DFT results

Ni4N (Pm-3m)
functional: RPBE//rev-vdW-DF2
remark: not checked against measurements
ΔHf: 0.16 eV atom⁻¹

zinc diphosphide (P41212, tetragonal)
functional: optB88-vdW//rev-vdW-DF2
remark: not checked against measurements
ΔHf (from solid Zn and black phosphorus): -0.27 eV atom⁻¹